With r2SCAN meta-GGA, we obtain for L12 Al3Zr(111) under a thin melt-quenched Al2O3 layer (layer atom density 52 per nm², sample mean (N = 2), simulation cell area 116 Å²) (remark: a learned potential made the layer) an average Al(ads)–Al(substrate) bond distance of 2.82 Å, an average Al–O bond length between deposited atoms and the substrate of 1.93 Å, an average Zr–Al bond length between deposited atoms and the substrate of 2.95 Å and an average Zr–O bond length between deposited atoms and the substrate of 2.35 Å.